Calculated properties

At the the study of a defect in DD-RSH-CAM (with r2SCAN's lattice and size correction) level, a vacancy on the O sublattice in Y₃InO₆ (R3̄) shows a depth of the deepest CTL from the closest band edge (DD-RSH-CAM functional) of 2.70 eV and an anion vacancy donor level below the conduction band minimum (DD-RSH-CAM) of 2.42 eV. At the the study of a defect in DD-RSH-CAM (with r2SCAN's lattice and size correction) level, a vacancy on the S sublattice in spinel MgSc₂S₄ shows a depth of the deepest CTL from the closest band edge (DD-RSH-CAM functional) of 0.64 eV and an anion vacancy donor level below the conduction band minimum (DD-RSH-CAM) of 0.64 eV.